Calculated properties

[PET-MAD-S 1.6 (machine-learned potential)] AlBNP in P3m1, -2% uniaxial strain along [1-100]: average lattice thermal conductivity at 300 K = 208.6 W/m-K, lattice thermal conductivity κ⊥ (normal to c) at 300 K = 244.1 W/m-K, lattice contribution to the c-axis thermal conductivity at 300 K = 137.8 W/m-K, direction-averaged lattice contribution to the thermal conductivity at 300 K with every element isotopically pure = 213.8 W/m-K
[LDA] HfTaNb4N6 in P-6m2: enthalpy of formation = -1.57 eV atom⁻¹